{"formula": "orthorhombic HgP2", "sg": "Pna2_1", "case": "Ge(P), 4a position with (x, y, z) = (0.12, 0.44, 0.35)", "xc": "r2SCAN with HSE06 band edges", "charge-state transition level (0/1-) referenced to the VBM [eV]": 0.20, "charge-state transition level (0/1-) under the CBM [eV]": 1.72}
{"formula": "monoclinic Ca5O6Zn", "sg": "C2/m", "case": "Ni(Zn)", "xc": "r2SCAN with HSE06 band edges", "charge-state transition level (2+/1+) referenced to the VBM [eV]": 1.11, "charge-state transition level (2+/1+) under the CBM [eV]": 4.03, "charge-state transition level (1+/0) referenced to the VBM [eV]": 1.21, "charge-state transition level (1+/0) under the CBM [eV]": 3.93, "charge-state transition level (0/1-) referenced to the VBM [eV]": 4.25, "charge-state transition level (0/1-) under the CBM [eV]": 0.89}